Sc5Al2Sn (I4/mcm); r²SCAN; resistivity times mean free path along worst axis: 44.5 ×10⁻¹⁶ Ω m²